Simulation summary

orthorhombic barium strontium oxide BaSr₃O₈ (space group Fmmm, No. 69) by HSE06 → avg. distance from Ba to its 8 NNs 2.693 angstrom
monoclinic BaSrAg₂Au₂Sn₂Se₈ (space group P2, No. 3) by HSE06 → avg. distance from Ba to its 8 NNs 3.522 angstrom, avg. distance from Sr to its 8 NNs 3.425 angstrom